Computed values

crystal, space group, theory, remark, highest-frequency Γ mode without LO–TO splitting [cm⁻¹]
SrAuP, "Cmc2₁, No. 36", SevenNet-l3i5 (machine-learned potential), without LO-TO splitting, 295
RuNi4Al5, C2/m, SevenNet-l3i5 (machine-learned potential), without LO-TO splitting, 366
MgPdAu₆, "Fmmm, No. 69", EAM (force field), without LO-TO splitting, 318
MgScCu₂, "Fm3̄m, No. 225", DFT (PBEsol), without LO-TO splitting, 278
SrHfB₂C₂, "P3̄m1, No. 164", PET-MAD-S 1.6 (machine-learned potential), without LO-TO splitting, 869
In₅P₄Sb, "Imm2, No. 44", DFT (PBEsol), without LO-TO splitting, 326
Cs2MnBr6, Fm-3m, DFT (PBEsol), without LO-TO splitting, 262
TaCo₈, "I4/mmm, No. 139", EAM (force field), without LO-TO splitting, 270